First-principles data

| Crystal | Space group | Method | Mean electron effective mass [electron masses] |
|---|---|---|---|
| Cs2KMoCl6 | Fm-3m, cubic | DFT-LDA | 1.92 |